Simulation summary

non-crystalline InGaZnO₄, O atom (bonded to 2 In and 1 Ga; 2.50 Å from the defect) at interstitial H (charge -1; as H on metal; nearest metals In at 1.9 Å, In at 2.2 Å, Ga at 2.6 Å, Ga at 2.6 Å and Zn at 2.8 Å) | DFT (r2SCAN) (remark: not checked against measurements; a learned potential made the glass; usually not the lowest form at this charge; without the cell's charged background, about 0.2 eV higher per unit of positive charge; with the core hole its sign may differ) | O 1s binding energy shift in the initial-state approximation, relative to the O mean in the pristine film: 0.43 eV | change in the atom's initial-state O 1s binding energy on introducing the defect: -0.14 eV